Formula  Symmetry  System  Method  Result
disodium hexafluorozirconate  P-31m  -  AM05  mean clamped-ion dielectric constant 2.100; long-wavelength index of refraction (isotropic average) 1.449; extraordinary minus ordinary refractive index 0.007
bismuth tribromide  C2/m  -0.5% biaxial strain in the (001) plane  rVV10  lowest zone-center optical phonon frequency (negative if imaginary) 33.28 cm-1